First-principles data

BaSrMnO4 (space group I4mm), at 300 K | r2SCAN+U | lattice component of thermal conductivity (κl): 6.6 W/mK | lattice thermal conductivity without isotope scattering: 6.7 W/mK | lattice thermal conductivity at a grain size of 100 nm: 4.5 W/mK | phonon thermal diffusivity Dph: 2.7 mm²/s | isochoric heat capacity per unit volume: 2.49 MJ/(m³ K) | heat-capacity-weighted anharmonic linewidth (% of frequency): 2.2
calcium heptafluorotantalate (space group P2_1/m), at 300 K | r²SCAN | lattice thermal conductivity along the a axis: 1.2 W/mK | lattice contribution to the b-axis thermal conductivity: 1.1 W/mK | lattice thermal conductivity along the c axis: 1.3 W/mK
BaCr4S7 (space group P2_1/c), at 600 K | r²SCAN | lattice thermal conductivity along the a axis: 0.73 W/mK | lattice contribution to the b-axis thermal conductivity: 0.77 W/mK | lattice thermal conductivity along the c axis: 1.1 W/mK
beta-molybdenum(VI) oxide (space group P2_1/c), at 300 K | r²SCAN | lattice thermal conductivity along the a axis: 4.2 W/mK | lattice contribution to the b-axis thermal conductivity: 3.9 W/mK | lattice thermal conductivity along the c axis: 7.4 W/mK
Cu2SnS3 (space group Cmc21), at 300 K | r²SCAN | lattice thermal conductivity along the a axis: 6.9 W/mK | lattice contribution to the b-axis thermal conductivity: 6.7 W/mK | lattice thermal conductivity along the c axis: 7.6 W/mK [observed: Cu2SnS3 (phase not stated): thermal conductivity 2.8 W/(m K) (polycrystal, 298 K)]
Ba3Mn2ZrO9 (space group P6_3/mmc), at 300 K | r2SCAN+U | lattice component of thermal conductivity (κl): 5.8 W/mK | lattice thermal conductivity without isotope scattering: 5.9 W/mK | lattice thermal conductivity at a grain size of 100 nm: 3.8 W/mK | phonon thermal diffusivity Dph: 2.4 mm²/s | isochoric heat capacity per unit volume: 2.47 MJ/(m³ K) | heat-capacity-weighted anharmonic linewidth (% of frequency): 1.4
In6WO12 (space group R-3), at 300 K | r²SCAN | lattice thermal conductivity along the a axis: 3.2 W/mK | lattice contribution to the b-axis thermal conductivity: 3.2 W/mK | lattice thermal conductivity along the c axis: 4.1 W/mK
NdP5 (space group P21/m), at 300 K | r²SCAN | lattice component of thermal conductivity (κl): 6.4 W/mK | lattice thermal conductivity without isotope scattering: 6.5 W/mK | lattice thermal conductivity at a grain size of 100 nm: 3.7 W/mK | phonon thermal diffusivity Dph: 3.9 mm²/s | isochoric heat capacity per unit volume: 1.64 MJ/(m³ K) | heat-capacity-weighted anharmonic linewidth (% of frequency): 1.0
WMoSeS3 (space group P3m1), at 600 K | r2SCAN+rVV10 | lattice component of thermal conductivity (κl): 36 W/mK | lattice thermal conductivity without isotope scattering: 39 W/mK | lattice thermal conductivity at a grain size of 100 nm: 18 W/mK | phonon thermal diffusivity Dph: 17 mm²/s | isochoric heat capacity per unit volume: 2.13 MJ/(m³ K) | heat-capacity-weighted anharmonic linewidth (% of frequency): 0.44
Fe(PO4)F (space group C2/c), at 300 K | r2SCAN+U | lattice thermal conductivity along the a axis: 5.3 W/mK | lattice contribution to the b-axis thermal conductivity: 1.9 W/mK | lattice thermal conductivity along the c axis: 4.7 W/mK
Sr2Pd3O8 (space group R-3m), at 300 K | r²SCAN | lattice component of thermal conductivity (κl): 19 W/mK | lattice thermal conductivity without isotope scattering: 20 W/mK | lattice thermal conductivity at a grain size of 100 nm: 10 W/mK | phonon thermal diffusivity Dph: 8.5 mm²/s | isochoric heat capacity per unit volume: 2.26 MJ/(m³ K) | heat-capacity-weighted anharmonic linewidth (% of frequency): 0.69
YBiSe3 (space group P2_1/m), at 600 K | r2SCAN+rVV10 | lattice thermal conductivity along the a axis: 0.68 W/mK | lattice contribution to the b-axis thermal conductivity: 1.3 W/mK | lattice thermal conductivity along the c axis: 0.65 W/mK
Zn2SnSiP4 (space group I-4), at 600 K | r²SCAN | lattice component of thermal conductivity (κl): 12 W/mK | lattice thermal conductivity without isotope scattering: 13 W/mK | lattice thermal conductivity at a grain size of 100 nm: 4.5 W/mK | phonon thermal diffusivity Dph: 6.5 mm²/s | isochoric heat capacity per unit volume: 1.93 MJ/(m³ K) | heat-capacity-weighted anharmonic linewidth (% of frequency): 1.9
sodium aurate (space group Cmcm), at 300 K | r²SCAN | lattice component of thermal conductivity (κl): 5.9 W/mK | lattice thermal conductivity without isotope scattering: 5.9 W/mK | lattice thermal conductivity at a grain size of 100 nm: 5.0 W/mK | phonon thermal diffusivity Dph: 2.6 mm²/s | isochoric heat capacity per unit volume: 2.30 MJ/(m³ K) | heat-capacity-weighted anharmonic linewidth (% of frequency): 4.9
CeCrS3 (space group Pnma), at 300 K | r²SCAN | lattice component of thermal conductivity (κl): 4.6 W/mK | lattice thermal conductivity without isotope scattering: 4.6 W/mK | lattice thermal conductivity at a grain size of 100 nm: 3.2 W/mK | phonon thermal diffusivity Dph: 2.4 mm²/s | isochoric heat capacity per unit volume: 1.93 MJ/(m³ K) | heat-capacity-weighted anharmonic linewidth (% of frequency): 1.0
Ca2GaGeN (space group P2_1/m), at 300 K | r²SCAN | lattice component of thermal conductivity (κl): 3.6 W/mK | lattice thermal conductivity without isotope scattering: 3.7 W/mK | lattice thermal conductivity at a grain size of 100 nm: 2.3 W/mK | phonon thermal diffusivity Dph: 2.0 mm²/s | isochoric heat capacity per unit volume: 1.84 MJ/(m³ K) | heat-capacity-weighted anharmonic linewidth (% of frequency): 2.3